compound  space group  system  theory  magnetization M [μB per atom]
SrCaIr2O6  C2/m, no. 12  2:2 superlattice  vdW-DF-cx  0.0